According to r2SCAN+rVV10, Ba₂TaS₄ [#139] (remark: metallic, and in good metals electrons carry most of the heat) has a B/G ratio of 2.00, a longitudinal sound velocity of 4.70 km/s, a S-wave velocity VS of 2.57 km/s, a mean acoustic wave velocity of 2.87 km/s, a Debye temp. of 289 K and a minimum lattice thermal conductivity of 0.63 W/(m K).
According to DFT-r2SCAN, TbAu₃Al₇ [#167] (remark: metallic, and in good metals electrons carry most of the heat) has a B/G ratio of 1.62, a longitudinal sound velocity of 5.12 km/s, a S-wave velocity VS of 2.98 km/s, a mean acoustic wave velocity of 3.31 km/s, a Debye temp. of 377 K and a minimum lattice thermal conductivity of 0.90 W/(m K).
At the r2SCAN+U level, Cu2Co(AsO4)2 [P-1] shows a B/G ratio of 1.85, a longitudinal sound velocity of 4.87 km/s, a S-wave velocity VS of 2.73 km/s, a mean acoustic wave velocity of 3.04 km/s, a Debye temp. of 396 K and a minimum lattice thermal conductivity of 1.1 W/(m K).
At the DFT-r2SCAN level, Ta₅W₄Mo [#123] (remark: metallic, and in good metals electrons carry most of the heat) shows a B/G ratio of 3.49, a longitudinal sound velocity of 4.51 km/s, a S-wave velocity VS of 2.05 km/s, a mean acoustic wave velocity of 2.32 km/s, a Debye temp. of 269 K and a minimum lattice thermal conductivity of 0.73 W/(m K).